Simulation summary

## Sr2P2Se6 [P21/c]
HSE06 results
calculated smallest direct gap: 3.18 eV
calculated band gap with SOC: 3.16 eV